First-principles data

* AsCdLiS₄ [I4̄]: r²SCAN+rVV10 hole mass (in the ab plane) 1.2 m_e, hole mass (along c) 1.4 m_e
* KSe2Br4 [P1]: r²SCAN+rVV10 hole mass (at 12° from [101]) 5.0 m_e, hole mass (at 6° from [10−1]) 6.5 m_e, hole mass (at 6° from the normal to the ac plane) 22 m_e
* CaPb₂S₃ [Immm]: r²SCAN+rVV10 hole mass (along b) 0.20 m_e, hole mass (along a) 0.38 m_e, hole mass (along c) 0.47 m_e
* ordered LiBaSb₀.₅P₀.₅ [P6̄m2]: r²SCAN+rVV10 hole mass (in the ab plane) 0.38 m_e, hole mass (along c) 0.90 m_e